Crystal	Symmetry	Case	Theory	Remark	Volume [Å³/atom]
Rb2TiF4Cl2	C2/m, monoclinic	-	r²SCAN	-	21.2
Rb2InSbI6	R3, rhombohedral	under an applied pressure of 1 GPa	MACE-MPA-0+D3(BJ) (machine-learned potential)	doubtful	42.0
Mg3GaC	Pm-3m, cubic	-	WC	-	17.1
Ba2AgCu	R3m	-2% biaxial strain in the (11-20) plane	GGA-PBEsol	-	35.6
MgCd2ZnSO3	Pm, monoclinic	uniaxially strained by +1.6% along [010]	r²SCAN	-	15.8
LiPbNO	R3m, rhombohedral	-	GGA-PBEsol	-	14.5
WIrGe	F-43m, cubic	-	GGA-PBEsol	-	17.1
GaAl2P3	Imm2, orthorhombic	under an applied pressure of 8 GPa	r²SCAN	-	18.9
LaCoH6	R-3m	-	BLYP	-	9.0
In2Ga3Al2Sb7	R3m, rhombohedral	-	r²SCAN	-	30.8
LaLuTa2O8	C2, monoclinic	-	r2SCAN+D3(BJ)	-	12.7
ScIr2In	P4/mmm	-	LDA	-	15.9